DFT results

first intermediate in the aqueous cleavage of the B-O bond of BF2-OSi(OH)3 (a cluster model of borosilicate glass) by HF with H3PO4, 3 further explicit waters, etchant at 1 mol/L, its parts already together, associative path; at this point: adduct / ωB97M-V/SMD//B3LYP-D4 / Wiberg index of the scissile B–O bond to the leaving group 0.73 / IAO charge on the central B atom 1.06 e / leaving O atom charge (IAO) -0.90 e
first intermediate in the aqueous cleavage of the B-O bond of B(OH)2-OSi(OH)3 (a cluster model of borosilicate glass) by HF, 4 further explicit waters, etchant at 1 mol/L, associative path; at this point: adduct / ωB97M-V/SMD//B3LYP-D4 / Wiberg index of the scissile B–O bond to the leaving group 0.77 / IAO charge on the central B atom 0.95 e / leaving O atom charge (IAO) -0.92 e / Wiberg bond index (WBI) for the new B-F bond 0.69